monoamminelithium chloride in Cmc21 by r²SCAN+rVV10 shifted to the HSE06 gap -> long-wavelength refractive index 1.55, high-frequency relative permittivity 2.41, optical constant n at 589 nm 1.57, Δn (long-wavelength limit) 0.018, Δn at 589 nm 0.019, Abbe number (ν_d) 56
NiRb2S2 in Immm by r²SCAN+rVV10 shifted to the HSE06 gap -> long-wavelength refractive index 2.13, high-frequency relative permittivity 4.55, optical constant n at 589 nm 2.24, Δn (long-wavelength limit) 0.454, Δn at 589 nm 0.568, Abbe number (ν_d) 14
NaAgPtF6 in P-31c by r²SCAN shifted to the HSE06 gap -> long-wavelength refractive index 1.72, high-frequency relative permittivity 2.95, optical constant n at 589 nm 1.78, Δn (long-wavelength limit) 0.017, Δn at 589 nm 0.014, Abbe number (ν_d) 14
perovskite KNiF3 in Pm-3m by r²SCAN+U shifted to the HSE06 gap -> long-wavelength refractive index 1.52, high-frequency relative permittivity 2.30, optical constant n at 589 nm 1.53, Abbe number (ν_d) 68, energy at which direct absorption first reaches 1 per micrometre 6.76 eV, calculated blueshift of the absorption onset from the bandgap 0.55 eV; vs measured: refractive index 1.477 (at 589 nm), electronic permittivity 2.3 (cubic perovskite)
Fe2AgS3 in P21/c by r²SCAN shifted to the HSE06 gap -> long-wavelength refractive index 2.80, high-frequency relative permittivity 7.87, optical constant n at 589 nm 3.29, Δn (long-wavelength limit) 0.167, Δn at 589 nm 0.253, energy at which direct absorption first reaches 1 per micrometre 2.35 eV
LiYb(CO3)2 in C2/c by r²SCAN shifted to the HSE06 gap -> long-wavelength refractive index 1.74, high-frequency relative permittivity 3.03, optical constant n at 589 nm 1.78, Δn (long-wavelength limit) 0.214, Δn at 589 nm 0.251, Abbe number (ν_d) 21
RbLiFeBr4 in I-4 by r²SCAN+U+rVV10 shifted to the HSE06 gap -> long-wavelength refractive index 1.66, high-frequency relative permittivity 2.76, optical constant n at 589 nm 1.69, Δn (long-wavelength limit) 0.071, Δn at 589 nm 0.079, Abbe number (ν_d) 32
PaNiLiO4 in Imma by r²SCAN+U shifted to the HSE06 gap -> long-wavelength refractive index 1.94, high-frequency relative permittivity 3.78, optical constant n at 589 nm 1.98, Δn (long-wavelength limit) 0.155, Δn at 589 nm 0.163, Abbe number (ν_d) 38
NbSbF10 in P-1 by r²SCAN+rVV10 shifted to the HSE06 gap -> long-wavelength refractive index 1.51, high-frequency relative permittivity 2.30, optical constant n at 589 nm 1.53, Δn (long-wavelength limit) 0.048, Δn at 589 nm 0.051, Abbe number (ν_d) 64
Sn3MnBa4O12 in Im-3m by r²SCAN+U shifted to the HSE06 gap -> long-wavelength refractive index 2.15, high-frequency relative permittivity 4.61, optical constant n at 589 nm 2.25, Abbe number (ν_d) 13, energy at which direct absorption first reaches 1 per micrometre 3.07 eV, calculated blueshift of the absorption onset from the bandgap 0.41 eV
KS2F9 in P-1 by r²SCAN+rVV10 shifted to the HSE06 gap -> long-wavelength refractive index 1.52, high-frequency relative permittivity 2.31, optical constant n at 589 nm 1.54, Δn (long-wavelength limit) 0.085, Δn at 589 nm 0.094, Abbe number (ν_d) 49
W2Mn2Ca3O12 in P1 by r²SCAN+U shifted to the HSE06 gap -> long-wavelength refractive index 2.19, high-frequency relative permittivity 4.80, optical constant n at 589 nm 2.28, Δn (long-wavelength limit) 0.127, Δn at 589 nm 0.156, Abbe number (ν_d) 16
MgMnHfSe4 in Imma by r²SCAN shifted to the HSE06 gap -> long-wavelength refractive index 2.67, high-frequency relative permittivity 7.12, optical constant n at 589 nm 3.13, Δn (long-wavelength limit) 0.151, Δn at 589 nm 0.323, energy at which direct absorption first reaches 1 per micrometre 2.02 eV
inverse trirutile Mn2TeO6 in P42/mnm by r²SCAN+U shifted to the HSE06 gap -> long-wavelength refractive index 2.38, high-frequency relative permittivity 5.67, optical constant n at 589 nm 2.73, Δn (long-wavelength limit) 0.131, Δn at 589 nm 0.035, energy at which direct absorption first reaches 1 per micrometre 2.52 eV
AuAgBaGeS4 in C2 by r²SCAN+rVV10 shifted to the HSE06 gap -> long-wavelength refractive index 2.50, high-frequency relative permittivity 6.24, optical constant n at 589 nm 2.67, Δn (long-wavelength limit) 0.153, Δn at 589 nm 0.195, energy at which direct absorption first reaches 1 per micrometre 2.69 eV
NbHTeSe in R3m by r²SCAN+rVV10 shifted to the HSE06 gap -> long-wavelength refractive index 3.47, high-frequency relative permittivity 12.0, optical constant n at 589 nm 4.15, Δn (long-wavelength limit) 0.364, Δn at 589 nm 0.592, energy at which direct absorption first reaches 1 per micrometre 2.17 eV